Computed values

| Compound | System | Functional | Remark | C_Q(¹⁷O) [MHz] |
|---|---|---|---|---|
| underdense amorphous InGaZnO4 of density 4.75 g/cm³ | O atom (bonded to 1 In and 2 Ga at 1.81 to 2.26 Å), pristine structure from quench run 1 | LAK on r2SCAN geometries | such values missed their lab check; a learned potential made the glass | 5.08 |